Calculated properties

Q: What does r²SCAN give for YB₃O₆ (yttrium metaborate) (C2, #5) (NSP calculation)?
A: The mass per unit volume is 3.05 g/cc and the atomization energy per atom is 6.90 eV/atom.

Task: estimate the HSE result for zinc-blende cadmium telluride (F4̄3m, #216).
Answer: magnetic moment per atom 0.00 μB per atom